Simulation summary

When AgBiO2 in R-3m is calculated with PBEsol, the calculated smallest direct gap is 1.969 eV.
We ran LDA on SnSe in P63/mmc and found that its density of states within about 0.2 eV of the Fermi level is 0.214 states/eV per atom, its mean Fermi velocity is 7.434 10⁵ m/s and its energy relative to the Pnma structure is 64.71 meV/atom.
When CuGe2N3 in Cmc21 (-1.6% (001) biaxial strain) is calculated with PBEsol, the density of states within about 0.4 eV of the Fermi level is 0.038 states/eV per atom.
When Cs6Cr2O5 in Cm (-0.5% [100] uniaxial strain) is calculated with PBE, the longest distance from Cr to its first shell of neighbours is 1.853 Å and the mean transverse strain is 0.216 %.